rutile SnO2, complex of H in an interstitial position and a Zn-for-Sn substitution, charge 0, spin 1/2, about C1 symmetry, nucleus: H with 1 O at 0.98 Å, part of the defect, 2.97 Å from the atom with the most spin by HSE06 → ¹H Fermi contact coupling 0.03 MHz, electron–nuclear dipolar coupling A_dip of ¹H (A∥ = A_iso + 2A_dip) 2.59 MHz, integrated spin magnetization in the atom's Voronoi volume -0.001 electrons
ferroelectric orthorhombic HfO2, complex of H in an interstitial position and an Al-for-Hf substitution, charge -1, spin 1/2, about C1 symmetry, nucleus: H with 1 O at 0.98 Å and 1 Hf at 2.38 Å, part of the defect, 2.74 Å from the atom with the most spin by DD-PBE0 on HSE06 geometries (remark: this charge is never the stable one; the electron may be partly the host's own) → ¹H Fermi contact coupling 20.1 MHz, electron–nuclear dipolar coupling A_dip of ¹H (A∥ = A_iso + 2A_dip) 1.59 MHz, integrated spin magnetization in the atom's Voronoi volume 0.010 electrons
ZrSiO4 [I41/amd], La on Zr's site next to interstitial H, charge -1, spin 1/2, about C1 symmetry, nucleus: H with 1 O at 0.99 Å, part of the defect, 2.61 Å from the atom with the most spin by DD-PBE0 on HSE06 geometries (remark: this charge is never the stable one) → ¹H Fermi contact coupling 8.68 MHz, electron–nuclear dipolar coupling A_dip of ¹H (A∥ = A_iso + 2A_dip) 4.25 MHz, integrated spin magnetization in the atom's Voronoi volume 0.016 electrons